DFT results

HSE predicts that germanium incorporated on the tin sublattice (site 1 of 3) in F<sub>5</sub>OSn<sub>2</sub> [No. 12] (12.5% Ge) has a lattice constant a of 9.161 Å, a lattice constant b of 6.556 Å, a lattice constant c of 8.509 Å, a mean distance from the doped site to its 6 nearest neighbours of 1.862 Å and a change in volume per atom of -2.624 %.